Relaxed structures from a DFT study of the reaction H2O(g) + Cl* → OH* + HCl(g) (exchange with a surface group; the molecule's H atom bonds to the surface group's Cl atom, and the rest of the molecule stays on the surface) at a surface Al atom on otherwise clean AlN(11-20); a neighbouring N bears H

They can include metastable forms, forms that only their symmetry keeps from distorting, and reference structures, such as a clean host or a free molecule. Many lattices were held, and may come from another functional. Learned potentials proposed many of the starting structures, and made any amorphous part.

A slab (40 Al, 1 Cl, 19 H, 40 N and 1 O atoms), relaxed in r2SCAN+rVV10 with the first 32 atoms held:
101
Lattice="10.7519 0 0 0 9.9456 0 0 0 22.5" pbc="T T F"
H 3.729 1.994 6
H 9.105 1.994 6
H 1.647 4.48 6
H 7.022 4.48 6
H 3.729 6.966 6
H 9.105 6.966 6
H 1.647 9.453 6
H 7.022 9.453 6
H 1.376 2.213 6.469
H 6.752 2.213 6.469
H 4 4.699 6.469
H 9.376 4.699 6.469
H 1.376 7.186 6.469
H 6.752 7.186 6.469
H 4 9.672 6.469
H 9.376 9.672 6.469
Al 0.896 0 7.3
Al 6.272 0 7.3
N 0.896 1.898 7.3
N 6.272 1.898 7.3
Al 4.48 2.486 7.3
Al 9.856 2.486 7.3
N 4.48 4.385 7.3
N 9.856 4.385 7.3
Al 0.896 4.973 7.3
Al 6.272 4.973 7.3
N 0.896 6.871 7.3
N 6.272 6.871 7.3
Al 4.48 7.459 7.3
Al 9.856 7.459 7.3
N 4.48 9.357 7.3
N 9.856 9.357 7.3
Al 3.564 0.021 8.846
Al 8.93 0.024 8.841
Al 1.82 2.512 8.839
Al 7.191 2.514 8.845
Al 3.572 5.001 8.85
Al 8.926 4.996 8.841
Al 1.82 7.481 8.841
Al 7.185 7.481 8.844
N 3.597 1.911 8.86
N 8.975 1.912 8.862
N 1.784 4.401 8.862
N 7.149 4.399 8.873
N 3.6 6.887 8.871
N 8.971 6.884 8.86
N 1.777 9.369 8.865
N 7.154 9.37 8.858
Al 0.878 0.027 10.384
Al 6.266 0.016 10.395
N 0.909 1.925 10.389
N 6.292 1.916 10.386
Al 4.501 2.494 10.387
Al 9.862 2.505 10.392
N 4.478 4.393 10.403
N 9.837 4.404 10.39
Al 0.877 4.986 10.377
Al 6.272 4.991 10.437
N 0.888 6.887 10.398
N 6.287 6.882 10.376
Al 4.501 7.481 10.424
Al 9.844 7.484 10.39
N 4.468 9.38 10.386
N 9.841 9.38 10.392
N 3.581 1.907 11.945
N 1.82 4.402 11.944
Al 3.601 5.022 11.949
Al 1.834 7.49 11.911
N 7.181 9.341 11.938
Al 8.936 0.007 11.988
N 8.967 1.9 11.96
Al 1.813 2.499 11.975
Al 7.18 2.493 12
N 7.141 4.386 12.008
Al 8.915 4.967 11.986
N 3.569 6.886 11.952
N 8.958 6.867 11.962
Al 7.118 7.447 12.003
N 1.779 9.368 11.957
Al 3.587 9.94 11.996
Al 6.103 0.035 13.304
Al 0.741 0.153 13.3
Al 4.656 2.492 13.32
Al 9.991 2.602 13.325
Al 0.745 5.008 13.276
Al 9.927 7.584 13.328
N 6.281 1.807 13.443
N 6.196 6.875 13.442
N 0.896 1.917 13.478
N 4.495 4.321 13.485
N 9.868 4.375 13.453
N 0.871 6.837 13.488
N 9.877 9.344 13.487
N 4.451 9.351 13.48
Al 6.302 5.078 13.604
Al 4.49 7.517 13.556
H 4.047 4.731 14.311
H 1.526 7.073 14.252
O 3.418 6.793 14.795
Cl 7.078 4.418 15.502
H 3.656 6.957 15.712

A slab (40 Al, 1 Cl, 19 H, 40 N and 1 O atoms), relaxed in r2SCAN+rVV10 with the first 32 atoms held:
101
Lattice="10.7519 0 0 0 9.9456 0 0 0 22.5" pbc="T T F"
H 3.729 1.994 6
H 9.105 1.994 6
H 1.647 4.48 6
H 7.022 4.48 6
H 3.729 6.966 6
H 9.105 6.966 6
H 1.647 9.453 6
H 7.022 9.453 6
H 1.376 2.213 6.469
H 6.752 2.213 6.469
H 4 4.699 6.469
H 9.376 4.699 6.469
H 1.376 7.186 6.469
H 6.752 7.186 6.469
H 4 9.672 6.469
H 9.376 9.672 6.469
Al 0.896 0 7.3
Al 6.272 0 7.3
N 0.896 1.898 7.3
N 6.272 1.898 7.3
Al 4.48 2.486 7.3
Al 9.856 2.486 7.3
N 4.48 4.385 7.3
N 9.856 4.385 7.3
Al 0.896 4.973 7.3
Al 6.272 4.973 7.3
N 0.896 6.871 7.3
N 6.272 6.871 7.3
Al 4.48 7.459 7.3
Al 9.856 7.459 7.3
N 4.48 9.357 7.3
N 9.856 9.357 7.3
Al 3.557 0.024 8.84
Al 8.937 0.021 8.843
Al 1.812 2.511 8.844
Al 7.195 2.514 8.841
Al 3.561 4.996 8.845
Al 8.933 5.001 8.845
Al 1.81 7.483 8.85
Al 7.195 7.48 8.844
N 3.596 1.913 8.859
N 8.973 1.911 8.859
N 1.78 4.399 8.865
N 7.147 4.402 8.875
N 3.596 6.882 8.865
N 8.977 6.886 8.864
N 1.779 9.372 8.861
N 7.153 9.368 8.858
Al 0.882 0.017 10.392
Al 6.265 0.018 10.387
N 0.91 1.919 10.389
N 6.287 1.919 10.385
Al 4.496 2.498 10.379
Al 9.864 2.501 10.392
N 4.467 4.398 10.412
N 9.837 4.4 10.389
Al 0.875 4.997 10.39
Al 6.265 4.992 10.427
N 0.914 6.891 10.398
N 6.272 6.886 10.386
Al 4.486 7.484 10.39
Al 9.865 7.477 10.418
N 4.465 9.381 10.389
N 9.845 9.377 10.381
N 3.577 1.912 11.943
Al 3.553 5.009 11.941
N 7.171 9.345 11.938
Al 3.564 0.007 11.983
N 8.964 1.897 11.95
Al 1.79 2.496 11.989
Al 7.195 2.499 11.981
N 1.794 4.397 11.963
N 7.134 4.392 12
Al 8.933 4.984 11.984
N 3.584 6.883 11.977
N 8.96 6.874 11.952
Al 7.187 7.446 11.962
Al 1.771 7.477 12.021
N 1.792 9.369 11.956
Al 8.957 9.937 11.988
Al 0.72 0.103 13.312
Al 6.137 0.092 13.294
Al 4.646 2.511 13.291
Al 10.007 2.583 13.324
Al 0.706 5.106 13.293
Al 4.673 7.599 13.293
N 6.276 1.855 13.444
N 0.903 1.877 13.483
N 4.478 4.347 13.493
N 9.848 4.354 13.468
N 0.859 6.863 13.496
N 6.293 6.859 13.497
Al 9.899 7.532 13.493
N 9.849 9.344 13.468
N 4.486 9.358 13.474
Al 6.296 5.024 13.573
H 4.019 4.628 14.361
H 7.784 7.005 14.551
O 8.754 6.915 14.851
H 8.84 5.957 15.039
Cl 7.009 4.398 15.52
